When unstrained Se (hexagonal, P3121) is measured, the band gap is 1.74 eV (300 K).
Task: estimate the r²SCAN+D4 result for Se [Pmma] (+1.2% biaxial strain in the (100) plane).
Answer: calculated band gap 0.00 eV

As measured, Pd (Fm-3m) has a shear modulus of 43 GPa (polycrystal, coarse-grained, fully dense), a Young's modulus of 123 GPa (polycrystal, 293 K), a C11 of 224 GPa (fcc) and a C12 of 176.1 GPa (0 K, adiabatic).
Q: What does DFT (r2SCAN) give for fcc palladium?
A: The density of states within about 0.2 eV of the Fermi level is 2.077 states/eV per atom, the mean Fermi velocity is 2.879 10⁵ m/s, the shear modulus (Hill average) is 41.18 GPa, the Young's modulus (Hill average) is 115.1 GPa, the elastic constant C11 is 214.8 GPa and the elastic constant C12 is 171.4 GPa.